Ta6O [C2/m, #12], P = 6 GPa | DFT-PBEsol | V/N: 16 Å3/atom